When Ti6GaO [R-3] is calculated with MACE-MPA-0 (machine-learned potential), the C44 is 28.75 GPa, the Hill-averaged Poisson ratio is 0.409, the vL (polycrystal) is 5.655 km s⁻¹, the aggregate shear-wave velocity VS is 2.218 km s⁻¹ and the elastic-constant Debye temperature TD is 302.9 K.
When MgScAu2 [P63/mmc, #194] is calculated with PET-MAD-S 1.6 (machine-learned potential), the C44 is 19.66 GPa, the Hill-averaged Poisson ratio is 0.342, the vL (polycrystal) is 3.690 km s⁻¹, the aggregate shear-wave velocity VS is 1.810 km s⁻¹ and the elastic-constant Debye temperature TD is 225.3 K.
When Ba3O2S [P-3m1, #164] is calculated with MACE-MPA-0 (machine-learned potential), the C44 is 29.34 GPa, the Hill-averaged Poisson ratio is 0.285, the vL (polycrystal) is 4.039 km s⁻¹, the aggregate shear-wave velocity VS is 2.213 km s⁻¹ and the elastic-constant Debye temperature TD is 250.1 K.
We ran MACE-MPA-0 (machine-learned potential) on ordered Mg0.5Zn0.5Ti [P4mm, #99] (remark: doubtful: it relaxed to a cell whose proportions differ from the given one's by over 8%) and found that its C44 is 62.75 GPa, its Hill-averaged Poisson ratio is 0.301, its vL (polycrystal) is 5.430 km s⁻¹, its aggregate shear-wave velocity VS is 2.896 km s⁻¹ and its elastic-constant Debye temperature TD is 370.4 K.
When In2Bi2Se5 [P-3m1, #164] is calculated with rVV10, the C44 is 19.46 GPa and the Hill-averaged Poisson ratio is 0.314.
When In2GaAl3P6 [P31m] is calculated with SevenNet-l3i5 (machine-learned potential), the C44 is 30.75 GPa, the Hill-averaged Poisson ratio is 0.272, the HV (empirical estimate) is 5.607 GPa, the vL (polycrystal) is 5.847 km s⁻¹, the aggregate shear-wave velocity VS is 3.271 km s⁻¹ and the elastic-constant Debye temperature TD is 383.6 K.
When IrPdCuAl [F-43m, #216] is calculated with HSE06, the C44 is 115.6 GPa, the Hill-averaged Poisson ratio is 0.323, the vL (polycrystal) is 5.131 km s⁻¹, the aggregate shear-wave velocity VS is 2.625 km s⁻¹ and the elastic-constant Debye temperature TD is 369.3 K.
When BaPbI [R-3m, #166] is calculated with rVV10, the C44 is 12.01 GPa and the Hill-averaged Poisson ratio is 0.319.